DFT results

According to ωB97M-V/SMD//B3LYP-D4, the aqueous cleavage of the Ga-P bond of Ga(OH)2(H2O)-PH2 (a cluster model of GaP) by OH⁻ (6 further explicit waters, etchant at 1 mol/L, hydrolysis) (remark: this method missed its lab check; the metal has fewer neighbors than in many solids, so may react far more easily than its film; the metal may hold too few waters; ωB97M-V's barriers on metals are below measured ones) has a ΔG‡ component at 25 °C from the electronic energy in vacuum of 112.7 kJ/mol, a continuum solvation component of the Gibbs free energy barrier at 25 °C of -13.4 kJ/mol, a ZPE contribution to ΔG‡ at 25 °C of -11.0 kJ/mol, a ΔH_therm contribution to ΔG‡(25 °C) of 2.2 kJ/mol and an entropy correction (-TΔS) to the Gibbs activation energy at 25 °C of -6.8 kJ/mol.